First-principles data

[DFT-r2SCAN] Al in Fm3̄m, stretched equally in all directions within (110), thickness unconstrained: lowest phonon frequency (over a small supercell's wavevectors without the translations, negative if imaginary, at 8% biaxial strain) = 2.53 THz, lowest phonon frequency (over a small supercell's wavevectors without the translations, negative if imaginary, at 12% biaxial strain) = 0.64 THz
[DFT-r2SCAN] TaN in P6̄m2, WC prototype, tensile loading in the [0001] direction at fixed hydrostatic pressure P = 8 GPa, other stresses relaxed, stress and strain referenced to equilibrium at P: lowest phonon frequency (over a small supercell's wavevectors without the translations, negative if imaginary, at 10% tensile strain) = 2.75 THz, lowest phonon frequency (over a small supercell's wavevectors without the translations, negative if imaginary, at 15% tensile strain) = 2.41 THz
[DFT-r2SCAN] Cu in Fm3̄m, constant hydrostatic P = −2 GPa, tension ∥ [111], other σij relaxed, σ and ε referenced to the state under P alone (remark: past the first instability in r2SCAN): lowest phonon frequency (over a small supercell's wavevectors without the translations, negative if imaginary, at 12.5% tensile strain) = 1.43 THz, lowest phonon frequency (over a small supercell's wavevectors without the translations, negative if imaginary, at 15% tensile strain) = 0.52 THz, lowest phonon frequency (over a small supercell's wavevectors without the translations, negative if imaginary, at 17.5% tensile strain) = -1.11 THz
[DFT-r2SCAN] Ir in Fm3̄m, tensile axis ∥ [110], all other σij = 0 (remark: past the first instability in r2SCAN): lowest phonon frequency (over a small supercell's wavevectors without the translations, negative if imaginary, at 8.8% tensile strain) = -1.42 THz